Simulation summary

Compound, Case, Functional, Remark, Oxygen-17 quadrupolar coupling C_Q [MHz], Electric-field-gradient (EFG) asymmetry η
amorphous InGaZnO4 cooled from the melt at 3 K/ps, "O atom (neighbours Ga at 1.88 Å (which has 4 O), Ga at 2.03 Å (5 O), In at 2.12 Å (5 O); 2.09 Å from the defect) at an O vacancy (charge +2; the missing O was bonded to 1 In, 1 Ga and 2 Zn; nearest metals Ga at 1.9 Å, In at 2.1 Å, Zn at 2.5 Å, Zn at 2.5 Å and In at 3.7 Å)", r²SCAN, such values missed their lab check; a learned potential made the glass, 4.46, 0.73